compound & space group & case & functional & remark & γ$_{surf}$ [J m-2] & experiment \\
\hline
O3 Zn1 Zr1 & R3c & (11$\bar{2}$0) surface, 10.6 Å film & PBEsol & - & 1.3 & - \\
VPt3 & Pm-3m & (111) surface, 8.9 Å film & MEAM (force field) & - & 2.1 & - \\
Ti2HfCN2 & I4/mmm & (110) surface, 8.9 Å film & PBEsol & doubtful: it includes the strain energy of another functional's geometry & 1.5 & - \\
scheelite-type BaWO$_{4}$ & I4$_{1}$/a & (001) surface, 12.9 Å film & PW91 & doubtful: it includes the strain energy of another functional's geometry & 0.3 & - \\
Ag2 Li1 & P$\bar{3}$m1 & (0001) surface, 20.6 Å film & PBE & - & 0.6 & - \\
Hf3 S4 & C2/m & (001) surface, 5.6 Å film & PET-MAD-S 1.6 (machine-learned potential) & - & 0.6 & - \\
Pb2 S1 Se1 & P4mm & (110) surface, 18.4 Å film & LAK & doubtful: it includes the strain energy of another functional's geometry & 0.2 & - \\
KLuF4 & R-3m & (11-20) surface, 7.8 Å film & PBEsol & - & 0.4 & - \\
CoNiAl2 & Pmc21 & (010) surface, 9.8 Å film & PBEsol & - & 2.1 & - \\
Co2 Fe1 Si1 & Fm$\bar{3}$m & (110) surface, 5.9 Å film & SevenNet-l3i5 (machine-learned potential) & - & 1.9 & - \\
Mo2 Nb2 W1 & R$\bar{3}$m & (10$\bar{1}$1) surface, 11.3 Å film & PET-MAD-S 1.6 (machine-learned potential) & - & 3.1 & - \\
alpha-quartz GeO$_{2}$ & P3$_{1}$21 & (0001) surface, 9.6 Å film & MACE-MPA-0 (machine-learned potential) & - & 0.5 & - \\
alpha-GeTe & - & (11$\bar{2}$0) surface, 8.4 Å film & PBE & - & 0.2 & - \\
MgAg2 & Cmcm & (001) surface, 11.9 Å film & PBE & doubtful: it includes the strain energy of another functional's geometry & 0.7 & - \\
RuCuAl4 & I422 & (100) surface, 5.9 Å film & PET-OMAD-S (machine-learned potential) & - & 1.8 & - \\
ThCr2Si2-type BaRu$_{2}$As$_{2}$ & I4/mmm & (101) surface, 11.9 Å film & PBEsol & doubtful: it includes the strain energy of another functional's geometry & 1.5 & - \\
C2 Ge2 Si3 Sn1 & P3m1 & (11$\bar{2}$0) surface, 7.3 Å film & PET-OMat-S (machine-learned potential) & - & 0.7 & - \\
half-Heusler TiPtGe & F-43m & (110) surface, 6.2 Å film & PET-OMAD-S (machine-learned potential) & - & 2.0 & - \\
cubic Mg$_{2}$Sn & - & (110) surface, 11.9 Å film & WC & doubtful: it includes the strain energy of another functional's geometry & 0.7 & - \\
Mn1 Ni1 P1 & Pnma & (010) surface, 5.2 Å film & PET-OMat-S (machine-learned potential) & - & 1.7 & - \\
MnP-type CrP & - & (100) surface, 7.9 Å film & PBE & doubtful: it includes the strain energy of another functional's geometry & 2.5 & - \\
β-tin Si & I4$_{1}$/amd & (001) surface, 16.5 Å film & PBEsol & - & 1.2 & Si (Fd-3m): surface energy 1.24 J/m² \\
InAl4P5 & R3m & (11-20) surface, 7.8 Å film & PET-OMat-S (machine-learned potential) & - & 0.8 & - \\
As2 In3 P1 & P3m1 & (11$\bar{2}$0) surface, 4.3 Å film & PBE & doubtful: it includes the strain energy of another functional's geometry & 0.4 & - \\